Compound; Case; Method; Remark; Result
β-Si₃N₄(0001) with a mixed termination of 6.0 NH and 6.0 Cl per nm²; "etch step (*N)2SiCl2 + HCl(g) → (*N)SiCl3 + *NH (HCl breaking the Si-N back bond; once the site has reacted with 1 HCl; the site also has a dative bond to *NH2), 1.50 nm² slab model"; r²SCAN+rVV10; "other bonds change too; the saddle covers only a later part of the step; charges from the smooth valence density"; net Bader charge on the atoms originating from the gas at the transition state -0.06 e
clean GaP(001)-(2×4) mixed-dimer reconstruction; "reaction H2O(g) → OH* + H* (dissociative adsorption; OH goes to the Ga atom and H to the P atom) at the two atoms of one dimer (bare Ga and bare P), lateral cell size 2.36 nm²"; r²SCAN+rVV10; charges from the smooth valence density; "net Bader charge on the gas-derived atoms at the transition state -0.36 e; q_Bader of the atoms that came from the gas, with the products adsorbed -1.06 e"
(101̄0) face of α-quartz SiO₂ carrying 7.6 vicinal silanol groups per nm²; "etch step (*O)2Si(OH)2 + H2O(g) → (*O)Si(OH)3 + *OH (H2O breaking the Si-O back bond; once the site has reacted with 1 H2O), 1.31 nm² slab model"; r²SCAN+rVV10; charges from the smooth valence density; "net Bader charge on the atoms originating from the gas at the transition state -0.05 e; Σq_Bader (gas-derived atoms, products adsorbed) -0.12 e"
AlN(101̄0) (clean surface); "etch step *AlCl + Cl2(g) → *AlCl-Cl + Cl (on 1 Al), where Cl is shared with Al (Cl2 splitting its Cl-Cl bond; once the site has reacted with 1 Cl2), 0.93 nm² slab model"; r²SCAN+rVV10; "the product is barely a minimum; charges from the smooth valence density"; Σq_Bader (gas-derived atoms, products adsorbed) -1.63 e
Cu₂O(111) (clean surface); etch step CH2F2(g) → CH2F (on 1 Cu) + F (on 1 Cu), with the surface's Cu-Cu and Cu-Cu formed (CH2F2 breaking its C-F bond), 1.24 nm² slab model; r²SCAN+rVV10; "the surface is metastable, as it has a lower form; charges from the smooth valence density"; Σq_Bader (gas-derived atoms, products adsorbed) -0.80 e